a fit to the RPA's screening (on r2SCAN's bands) predicts that BiOF (space group I-4) has an inverse range of the dielectric screening of 1.21 Å⁻¹. a fit to the RPA's screening (on r2SCAN's bands) gives BaAs<sub>2</sub>O<sub>6</sub> (space group Fd-3m, #227) an inverse range of the dielectric screening of 1.43 Å⁻¹. a fit to the RPA's screening (on r2SCAN's bands) predicts that LaMoN<sub>3</sub> (space group R3c, #161) has an inverse range of the dielectric screening of 1.45 Å⁻¹. a fit to the RPA's screening (on r2SCAN's bands) predicts that Al<sub>7</sub>O<sub>2</sub>F<sub>17</sub> (space group C2, #5) has an inverse range of the dielectric screening of 1.49 Å⁻¹.